Crystal	Case	Functional	Remark	Result
hydroxylated m-ZrO$_2$($\bar{1}$11) surface (4.5 bridging OH/nm²)	reaction O-H* + MoO2Cl2 → O-MoO2Cl* + HCl at a full inhibitor layer of butylphosphonic acid (bound by BuPO3H2 + OH* → PC4H10O3* + H2O; 4.5 per nm²), less one molecule per cell,, 1.33 nm² supercell, gas pressure 10 Pa	transition-state theory on r2SCAN+rVV10	not checked against measurements; from a constrained structure, not a true saddle; the reference layer relaxed to a lower form; with estimated vibrations	Arrhenius activation energy for reaction from the adsorbed state (400 °C) 1.25 eV; base-10 logarithm of the Arrhenius A factor for reaction from the adsorbed precursor state in s⁻¹ at 400 °C 13.2; log10 of the surface reaction rate constant relative to the adsorbed state, k in s⁻¹, T = 400 °C 3.9; base-10 logarithm of the reactive sticking coefficient, 400 °C -7.7
zinc blende gallium arsenide	Cl substitutional on As (ClAs), net charge +2 e	PBEsol (partly with r2SCAN force constants) + T-matrix	not checked against measurements; the defect's scattering is probably a little low; a weak resonance can come from the cell's size	resonance frequency for phonon scattering 3.5 THz
isolated system of one neutral barium atom and one neutral lead atom	vs. E$_{cm}$, classical scattering on the repulsive part of V(r), lowest state found	scalar-relativistic PBE0	not checked against measurements	momentum-transport cross section for collisions at 100 eV 6.50 Å²; momentum-transport cross section for collisions at 300 eV 4.14 Å²; momentum-transport cross section for collisions at 1000 eV 2.38 Å²; momentum-transport cross section for collisions at 3000 eV 1.33 Å²
amorphous Si$_3$N$_4$ with surface densities of 4.3 NH$_2$ and 4.3 NH per nm²	reaction C7H5O2* + H* → C6H6 + CO2* at a full inhibitor layer of benzoic acid (bound by PhCOOH + NH2* → C7H5O2* + NH3; 4.3 per nm²), A = 1.16 nm² per cell	r2SCAN+rVV10	one patch of a glass that a learned potential made; the slab has a lower form	Bader partial charge on the reacting N atom in the transition-state structure -2.25 e; Bader partial charge on the reacting H atom in the transition-state structure 0.15 e
amorphous ternary oxide containing indium and zinc in a mole ratio of 1 to 1	nearest metal to an H on metal at interstitial H (charge -1)	HSE06 ΔSCF on r2SCAN geometries	not checked against measurements; a learned potential made the glass; some sites may ionize in a larger cell; some sites include a lasting rearrangement of the glass; most sites probably have a lower form	Zn 2p binding energy shift scatter (1σ, 10 sites where the selected atom is Zn) 0.26 eV
isolated system of one neutral germanium atom and one neutral niobium atom	vs. E$_{cm}$, classical scattering on the repulsive part of V(r), lowest state found	scalar-relativistic MP2	not checked against measurements	momentum-transport cross section for collisions at 100 eV 4.34 Å²; momentum-transport cross section for collisions at 300 eV 2.69 Å²; momentum-transport cross section for collisions at 1000 eV 1.45 Å²; momentum-transport cross section for collisions at 3000 eV 0.783 Å²
aqueous cleavage of the Si-C bond of Si(OH)3-C≡CH (a cluster model of a low-k film, as made or after a plasma) by HF	3 extra explicit H2O, [etchant] = 1 M, associative pathway	LC-ωPBE-D3(BJ)/SMD//B3LYP-D4	this method missed its lab check	Gibbs free energy of the reactant complex relative to the separated reactants at 25 °C 16.6 kJ mol⁻¹; free energy of TS1 with respect to the isolated reactants at 25 °C (Si–F formation with 2 H transfers) 54.9 kJ mol⁻¹; G(adduct intermediate) − G(separated reactants) at 25 °C 35.7 kJ mol⁻¹; ΔG(25 °C) for separated reactants → TS2 (2 H transfers accompanying Si–C cleavage) 92.7 kJ mol⁻¹; free energy of the product complex with respect to the isolated reactants at 25 °C -63.8 kJ mol⁻¹
Ru(0001) at a terrace loading of 1.0 F/nm²	etch step *RuOF + *F → RuOF2(g) (the Ru is an adatom, and takes F from the terrace), surface area of 1.01 nm² per cell	r2SCAN+rVV10	not checked against measurements; the open-shell product is less sure	overall reaction energy to the desorbed products 4.76 eV; E$_{des}$(product) 4.61 eV